- one Zn adatom at the triangular-microfaceted B step of the Ti(0001) surface: RPBE (remark: the same calculation in r2SCAN+rVV10 missed its lab check on barriers) terrace migration energy for hopping, upper terrace 0.099 eV, Ea for hopping along the step foot 0.298 eV, activation energy for hopping down over the step edge, starting at the upper edge 0.566 eV, Ehrlich–Schwoebel barrier for hopping (step-descent saddle energy minus terrace saddle energy) 0.412 eV, push-out barrier for step descent, from the upper edge 0.445 eV, Ehrlich-Schwoebel (ES) barrier, exchange mechanism, as descent saddle minus terrace saddle 0.291 eV
- Ir adatom at a close-packed Nb(110) step: r²SCAN+rVV10 (remark: this method missed its lab check on barriers; the adatom is metastable, as it's lower once it enters or rearranges the surface; the program warned about an electronic state; the slab's magnetism may be an artefact) terrace migration energy for hopping, upper terrace 0.570 eV, activation energy for hopping down over the step edge, starting at the upper edge 1.575 eV, Ehrlich–Schwoebel barrier for hopping (step-descent saddle energy minus terrace saddle energy) 1.100 eV, push-out barrier for step descent, from the upper edge 0.352 eV, Ehrlich-Schwoebel (ES) barrier, exchange mechanism, as descent saddle minus terrace saddle -0.124 eV
- one Zr adatom at the triangular-microfaceted B step of the Hf(0001) surface: RPBE (remark: the same calculation in r2SCAN+rVV10 missed its lab check on barriers) terrace migration energy for hopping, upper terrace 0.048 eV, Ea for hopping along the step foot 0.089 eV, Ehrlich–Schwoebel barrier for hopping (step-descent saddle energy minus terrace saddle energy) 1.361 eV, Ehrlich-Schwoebel (ES) barrier, exchange mechanism, as descent saddle minus terrace saddle 0.110 eV